DFT results

[LAK on r²SCAN geometries] amorphous ternary oxide containing indium and zinc in a mole ratio of 2 to 1, In atom (bonded to 6 O at 2.07 to 2.33 Å), defect-free, melt-quenched sample 6 (remark: such values missed their lab check, which had only other elements; a learned potential made the glass): quadrupole coupling C_Q of ¹¹⁵In = 170 MHz